DFT (PBEsol) predicts that Cd2STe (P4/mmm) has a cell volume per atom of 24 Å³ per atom.
DFT (LDA) gives ReNi$_5$Al (P4/mmm, No. 123) (remark: doubtful: it includes the strain energy of another functional's geometry) a ΔH$_f$ of 0.0 eV/atom.